With harmonic transition-state theory on rev-vdW-DF2, we obtain for CHNH2* → CNH2* + H* on Rh(111) (remark: this method missed its lab check on barriers) a log10(k1/s⁻¹), forward step, T = 200 °C of 10.5, a log10(k1/s⁻¹), forward step, T = 300 °C of 11.1, a log10(k1/s⁻¹), forward step, T = 400 °C of 11.6 and a log10 of the reverse rate coefficient in s⁻¹ per surface site at 300 °C, for unit coverages of the reacting species of 4.2.